- tantalum niobium oxide Ta₃NbO₁₀ (Cm): DFT-PBEsol energy of mixing from Ta2O5 and Nb2O5 in the Cmmm structure -0.199 meV/atom
- tantalum niobium oxide TaNbO₅ (Amm2): DFT-r2SCAN (remark: doubtful: the cell and its end members may not have kept one structure) energy of mixing from Ta2O5 and Nb2O5 in the Cmmm structure -0.913 meV/atom
- tantalum niobium oxide TaNb₃O₁₀ (Cm): SevenNet-l3i5 (machine-learned potential) (remark: doubtful: the cell and its end members may not have kept one structure) energy of mixing from Ta2O5 and Nb2O5 in the Cmmm structure -0.718 meV/atom